cubic Y2O3, F_O-Hf_Y complex, charge 0, on the Y site with 6 O at 2.25 to 2.33 Å, atom: F with 4 Y at 2.28 to 2.44 Å and 5 O at 2.56 to 2.66 Å, part of the defect / r2SCAN ΔSCF (remark: such values missed their lab check, which had only other elements) / F 1s core-level shift with respect to F_O in the +1 charge state -1.64 eV / initial-state F 1s binding-energy shift with respect to the F_O defect with charge +1 -1.47 eV / final-state screening term in ΔEB(F 1s) relative to F_O(q = +1) -0.17 eV
AbC/BcA-stacked ZrSSe over HfSe2 (S, Zr and Se planes from the bottom up), sites labeled bottom to top, uppercase for anions and lowercase for cations, strained to the same lattice parameter / HSE06 on r2SCAN+rVV10 geometries (remark: not checked against measurements) / valence-band maximum (VBM) at Γ vs. vacuum above the slab -6.169 eV / VBM weight on layer 1 from the bottom 99 % / VBM weight on layer 2 from the bottom 1 % / CBM at M vs. vacuum (top surface) -5.101 eV / CBM weight on layer 1 from the bottom 36 % / CBM weight on layer 2 from the bottom 64 %
Ir (space group Fm-3m), H-N pair (interstitial H and interstitial N), 108-site supercell, 3.27 Å apart, sharing 1 host neighbour, H beside 6 Ir, N beside 4 Ir / r²SCAN (remark: not checked against measurements) / binding energy Eb (positive values indicate an attractive interaction) -0.024 eV
slab of Ge(111) whose top-layer atoms are each capped with one H, etch step (*Ge)GeBr3 + H2O(g) → *GeH + GeBr3(OH)(g) (H2O breaking the last Ge-Ge back bond), periodic slab with a lateral area of 1.25 nm² / r2SCAN+rVV10 (remark: its k-points omit Γ, so the gap may be too wide) / calculated thin-slab energy gap before the reaction step, taking surface states into account 1.49 eV / calculated band gap of the thin slab at the transition state, including surface states 0.11 eV / calculated electronic gap of the thin product slab (surface states included, no gas-phase products present) 1.49 eV
(Na, In) co-doped layered hexagonal ZnO with 4.17% Na and 4.17% In on the cation sites, layers held flat, no applied stress, one SQS realization with cell contents Zn44Na2In2O48 / r2SCAN+rVV10 / Zn effective coordination number 4.4 / mean interatomic distance from Zn to its bonded neighbors 2.026 Å / Na effective coordination number 4.8 / mean interatomic distance from Na to its bonded neighbors 2.220 Å / In effective coordination number 4.9 / mean interatomic distance from In to its bonded neighbors 2.107 Å
amorphous In-Ga-O with In:Ga = 3:1, H atom (of a hydroxyl; nearest O at 0.974 and 1.93 Å; its O has Ga at 2.11 Å (which has 6 O), In at 2.27 Å (6 O), In at 2.57 Å (6 O)) at interstitial H (charge +1; as a hydroxyl; nearest metals Ga at 2.4 Å, In at 2.6 Å, In at 2.7 Å, In at 2.8 Å and In at 3.1 Å) / HSE06 on r2SCAN geometries (remark: such values missed their lab check, which had only other elements; a learned potential made the glass) / ²H QCC (C_Q) 0.270 MHz / asymmetry ηQ of the quadrupole coupling tensor 0.02
the aqueous cleavage of the B-O bond of B(OH)2-OSi(OH)3 (a cluster model of borosilicate glass) by OH⁻, 1 further explicit water, etchant at 1 mol/L, associative path / ωB97M-V/SMD//B3LYP-D4 (remark: this method missed its lab check; with so few waters the barrier may be far off) / largest free energy barrier at 25 °C measured from the reactants or any preceding minimum 47.7 kJ mol⁻¹ / log10 of the Eyring rate constant per bond (s⁻¹) at 25 °C and 1 M etchant 4.4
pre-reaction complex of the gas-phase ligand exchange PtHF5 + AlH3 → PtH2F4 + AlH2F, on the triplet surface / ωB97M-V//ωB97X-D3(BJ) (remark: not checked against measurements; a species has a lower, rearranged form; strong spin-orbit coupling is left out) / enthalpy relative to the separated reactants at 298 K -413.6 kJ mol⁻¹
alpha-Al2O3, Bi dopant on an Al site, charge -1, spin 1/2, about C3 symmetry, nucleus: O with 3 Al at 1.80 to 1.91 Å, 2.6 Å from the atom with the most spin, mean of 3 alike / r2SCAN on HSE06 geometries (remark: in a test radical the isotropic part was over 25% off the all-electron value) / ¹⁷O isotropic hyperfine coupling constant -56.0 MHz / A_dip(¹⁷O) (A∥ = A_iso + 2A_dip) -7.40 MHz
4H-SiC, Hg_Si, 4H polytype, charge -1, spin 1/2, on the hexagonal site of Si, about C1 symmetry, nucleus: Si with 4 C at 1.84 to 1.90 Å, 1.84 Å from the atom with the most spin, mean of 2 alike / r2SCAN on HSE06 geometries (remark: the isotropic part lacks core polarization) / isotropic HFCC of ²⁹Si 19.5 MHz / ²⁹Si anisotropic HFCC A_aniso (A∥ = A_iso + 2A_aniso) -0.22 MHz
a-InGaZnO4 (low density, 5.24 g/cc), O atom (bonded to 1 Ga and 3 Zn; 3.20 Å from the defect) at an O vacancy with one H 3.7 Å away (charge -1; as H on metal; the missing O was bonded to 1 In and 2 Zn; the metals nearest to the vacant site are In at 1.7 Å, Zn at 1.8 Å, Zn at 1.9 Å, Zn at 2.5 Å and Zn at 3.2 Å) / LAK on r2SCAN geometries (remark: such values missed their lab check; a learned potential made the glass; metals trap two of the electrons, and in HSE06 such forms are almost never as stable as charge +1) / ¹⁷O quadrupolar coupling constant C_Q -2.62 MHz
GaN, Rh_i, charge +1, spin 1, about C3v symmetry, nucleus: Ga with 4 N at 1.84 to 2.13 Å and 1 Rh at 2.30 Å, 2.3 Å from the atom with the most spin, mean of 3 alike / r2SCAN on HSE06 geometries (remark: the isotropic part lacks core polarization; in a test radical the isotropic part was over 25% off the all-electron value) / ⁶⁹Ga isotropic hyperfine coupling -30.7 MHz / dipolar hyperfine coupling T(⁶⁹Ga) (A∥ = A_iso + 2T) 1.35 MHz
monoclinic HfO2, Sn_Hf-Y_Hf complex, in the q = -1 charge state / r²SCAN / atoms-in-molecules (AIM) charge of one oxygen atom 0.8 Å from the defect's center -1.31 e / atoms-in-molecules (AIM) charge of one oxygen atom 2.3 Å from the defect's center -1.31 e / atoms-in-molecules (AIM) charge of one oxygen atom 2.4 Å from the defect's center -1.30 e / atoms-in-molecules (AIM) charge of one oxygen atom 2.5 Å from the defect's center -1.36 e / atoms-in-molecules (AIM) charge of one hafnium atom 2.8 Å from the defect's center 2.64 e / average Bader charge of 2 O atoms 3.0 Å from the defect center -1.33 e
gas-phase ion-pair formation e⁻ + NiCpF → NiF⁻ + Cp⁺ + e⁻ / CCSD(T)//ωB97X-D3(BJ) (remark: not checked against measurements; a ground state's spin is unsure; an electronic state is unsure) / thermodynamic energy threshold E_thr at 0 K 11.02 eV
cubic Ga3AlP4 (space group P-43m), Na_Al, chemically ordered alloy / DD-RSH-CAM / ZPL energy for electron capture by the -1 charge state 1.47 eV / lattice reorganization energy λ (e⁻ capture, initial q = -1) 0.30 eV / average phonon energy for electron capture in charge state -1 27 meV / lower-bound estimate of the Huang–Rhys parameter S for electron trapping in charge state -1 11.1 / classical NMP barrier (e⁻ capture, initial charge state -1) 1.12 eV / PL band maximum ħω_max for radiative capture of a CBM electron in charge state -1 1.16 eV
a single Au adatom at a B step (with a triangular microfacet) of Mg(0001) / transition-state theory on PBEsol with r2SCAN+rVV10's prefactor (remark: the same calculation in r2SCAN+rVV10 missed its lab check on barriers; the adatom is metastable, as it's lower once it enters or rearranges the surface) / ledge-diffusion hop rate per path along the step bottom at 25 °C 2.8e+06 s⁻¹ / ledge-diffusion hop rate per path along the step bottom at 100 °C 4e+07 s⁻¹ / ledge-diffusion hop rate per path along the step bottom at 250 °C 8e+08 s⁻¹ / ledge-diffusion hop rate per path along the step bottom at 400 °C 4.2e+09 s⁻¹